Computed values

When the etch step (*O)2SiF2 + Cl(g) → (*O)SiClF2 + *O• (Cl• breaking the Si-O back bond, from the Si side; once the site has reacted with 1 HF) on amorphous SiO2 with 4.1 F per nm² (at a site where one Si atom starts bonded to F at 1.56, F at 1.57, O at 1.60, O at 1.60 Å, 1.45 nm² cell) is calculated with r2SCAN+rVV10 (remark: one patch of a glass that a learned potential made; one site of one small amorphous model; the surface is metastable, as it has a lower form; without the halogen atom's spin-orbit coupling), the ZPE correction to the transition-state energy (vs. separated reactants) is -0.01 eV, the zero-point correction to the adsorption energy before reaction is 0.02 eV and the zero-point correction to ΔE_r, infinitely separated reactants to product is -0.01 eV.